{"formula": "Mg3MnSe4", "sg": "No. 215", "xc": "derived from Berry phases under strain for piezoelectricity (r2SCAN+rVV10, with HSE06's ε∞)", "piezoelectric sensing figure of merit of a clamped film [GV/m]": 3.8}
{"formula": "Li2Al2CrSbO8", "sg": "No. 8", "xc": "derived from Berry phases under strain for piezoelectricity (r2SCAN+U, with HSE06's ε∞)", "piezoelectric sensing figure of merit of a clamped film [GV/m]": 4.1}